DFT results

a free-standing (112) film of 6 cation layers cut from anatase (I41/amd) TiO2, with 1 × (O replaced by 2 Cl) on each face per 29 Å² cell / r²SCAN+rVV10 (remark: not checked against measurements) / layer-resolved ECoN averaged over both slab faces, cation layer 1 from the surface: 4.9 / layer-resolved ECoN averaged over both slab faces, cation layer 2 from the surface: 5.9 / layer-resolved ECoN averaged over both slab faces, cation layer 3 from the surface: 5.9
slab model of the monoclinic Hf0.5Zr0.5O2 (001) surface (P21/c, free-standing, 6 cation layers), clean (2×1) slab, Hf planes alternating with Zr planes / r²SCAN+rVV10 (remark: not checked against measurements) / CN_eff (cation layer 1 from the higher-E_vac side): 4.9 / CN_eff (cation layer 2 from the higher-E_vac side): 6.5 / CN_eff (cation layer 3 from the higher-E_vac side): 6.6 / CN_eff (cation layer 4 from the higher-E_vac side): 6.6 / CN_eff (cation layer 5 from the higher-E_vac side): 6.3 / CN_eff (cation layer 6 from the higher-E_vac side): 4.9
free-standing HfO2 slab (parent phase: non-polar orthorhombic Pbcn, orientation: (100), cation layers: 8), pristine surface, indexed using lattice parameters 4.9, 5.7 and 5.2 Å / r²SCAN+rVV10 (remark: not checked against measurements) / layer-resolved ECoN averaged over both slab faces, cation layer 1 from the surface: 4.7 / layer-resolved ECoN averaged over both slab faces, cation layer 2 from the surface: 5.9 / layer-resolved ECoN averaged over both slab faces, cation layer 3 from the surface: 5.9 / layer-resolved ECoN averaged over both slab faces, cation layer 4 from the surface: 5.9
a free-standing (001) film of 8 cation layers cut from polar orthorhombic (Pca21) ZrO2, polar axis c, 1×2 cell, with 1 × (O²⁻ added on the positive face and O²⁻ taken off on the negative face) per 53 Å² cell / r²SCAN+rVV10 (remark: not checked against measurements) / effective coordination number (ECoN) of cation layer 1 from the positive polar face: 4.8 / effective coordination number (ECoN) of cation layer 2 from the positive polar face: 6.6 / effective coordination number (ECoN) of cation layer 3 from the positive polar face: 6.8 / effective coordination number (ECoN) of cation layer 4 from the positive polar face: 6.8 / effective coordination number (ECoN) of cation layer 5 from the positive polar face: 6.8 / effective coordination number (ECoN) of cation layer 6 from the positive polar face: 6.7
unsupported (11-20) nanosheet of 5 cation layers taken from the wurtzite polymorph of GaN (P6_3mc), clean surface / r²SCAN+rVV10 (remark: not checked against measurements) / layer-resolved ECoN averaged over both slab faces, cation layer 1 from the surface: 3.0 / layer-resolved ECoN averaged over both slab faces, cation layer 2 from the surface: 4.0 / layer-resolved ECoN averaged over both slab faces, cation layer 3 from the surface: 4.0